ordered CdSe0.5Te0.5 [R3m], +1.5% (0001) biaxial strain by Stillinger-Weber (force field) -> frequency of the lowest Γ-point optical mode (negative values denote imaginary frequencies) 62.30 cm-1
CuPt-ordered In0.5Ga0.5As by MACE-MPA-0 (machine-learned potential) -> frequency of the lowest Γ-point optical mode (negative values denote imaginary frequencies) 48.73 cm-1
ZnTe [F-43m], +2.4% biaxial strain in the (001) plane, other dimensions held by BLYP+D3 -> frequency of the lowest Γ-point optical mode (negative values denote imaginary frequencies) 162.2 cm-1
lithium scandium hafnium oxide LiScHf2O6 [Pmm2] by MACE-MPA-0 (machine-learned potential) -> frequency of the lowest Γ-point optical mode (negative values denote imaginary frequencies) -156.1 cm-1
zincblende GaAs [F-43m], under biaxial strain of +2% in the (110) plane, other dimensions fixed by Tersoff (force field) -> frequency of the lowest Γ-point optical mode (negative values denote imaginary frequencies) 329.7 cm-1
alpha-PbO2-type SnO2 [Pbcn], -0.75% uniaxial strain along [100] by r²SCAN -> frequency of the lowest Γ-point optical mode (negative values denote imaginary frequencies) 145.0 cm-1, mean high-frequency relative permittivity 4.203, isotropically averaged refractive index n(λ → ∞) 2.050; vs measured: unstrained SnO2 (P42/mnm): refractive index 1.997 (at 589 nm); unstrained SnO2 (rutile, P42/mnm): electronic permittivity 4
CuH [P63mc], -2% biaxial strain in the (10-10) plane by PBE -> frequency of the lowest Γ-point optical mode (negative values denote imaginary frequencies) 95.39 cm-1
Cd3ZnSe4 [Pm] by CHGNet 0.3.0 (machine-learned potential) -> frequency of the lowest Γ-point optical mode (negative values denote imaginary frequencies) 18.63 cm-1
indium gallium antimonide In5GaSb6 [P-4m2] by PET-MAD-S 1.6+D3(BJ) (machine-learned potential) -> frequency of the lowest Γ-point optical mode (negative values denote imaginary frequencies) 33.92 cm-1
rocksalt TiN, uniaxial strain ∥ [001]: +3%, transverse dimensions constant by MEAM (force field) -> frequency of the lowest Γ-point optical mode (negative values denote imaginary frequencies) 381.3 cm-1
BAlSb2 [P3m1] by PET-OMat-S (machine-learned potential) -> frequency of the lowest Γ-point optical mode (negative values denote imaginary frequencies) 63.24 cm-1
L12 Pt3Ga by LDA -> frequency of the lowest Γ-point optical mode (negative values denote imaginary frequencies) 95.41 cm-1
alpha-Zr [P63/mmc], -1.5% (10-10) biaxial strain by EAM (force field) -> frequency of the lowest Γ-point optical mode (negative values denote imaginary frequencies) 82.63 cm-1
intermetallic PtCuAl3 [P3m1], -1% (0001) biaxial strain by PET-OMAD-S (machine-learned potential) -> frequency of the lowest Γ-point optical mode (negative values denote imaginary frequencies) 117.5 cm-1
yttrium lead tantalum oxide YPb2TaO6 [Amm2], +1.5% axial strain in the [010] direction by PET-OMAD-S (machine-learned potential) -> frequency of the lowest Γ-point optical mode (negative values denote imaginary frequencies) 42.01 cm-1
TiTa [Cmmm], +1.2% uniaxial strain along [100] by CHGNet 0.3.0 (machine-learned potential) -> frequency of the lowest Γ-point optical mode (negative values denote imaginary frequencies) 59.10 cm-1
thorium boride ThB6 [Pm-3m], +1.6% (001) biaxial strain by r²SCAN -> frequency of the lowest Γ-point optical mode (negative values denote imaginary frequencies) 162.4 cm-1
Sc4InBP6 [P3m1] by PET-OMat-S (machine-learned potential) -> frequency of the lowest Γ-point optical mode (negative values denote imaginary frequencies) -180.1 cm-1
intermetallic Ti2Ru3RhAl2 [P4/mmm] by PET-OMAD-S (machine-learned potential) -> frequency of the lowest Γ-point optical mode (negative values denote imaginary frequencies) 89.13 cm-1
hafnium niobium carbide HfNbC2 [P4/mmm] by PBEsol -> frequency of the lowest Γ-point optical mode (negative values denote imaginary frequencies) 192.4 cm-1
In2AsSb [P-4m2], on the lattice of In2PSb by PET-OMAD-S (machine-learned potential) -> frequency of the lowest Γ-point optical mode (negative values denote imaginary frequencies) 37.32 cm-1
barium yttrium niobium oxide Ba2YNbO6 [Fm-3m], -0.5% (111) biaxial strain by r²SCAN -> frequency of the lowest Γ-point optical mode (negative values denote imaginary frequencies) -82.78 cm-1
CdCl2 [R-3m] by r²SCAN+D3(BJ) -> frequency of the lowest Γ-point optical mode (negative values denote imaginary frequencies) 136.8 cm-1
In3PAs2 [Imm2] by RPBE -> frequency of the lowest Γ-point optical mode (negative values denote imaginary frequencies) 55.12 cm-1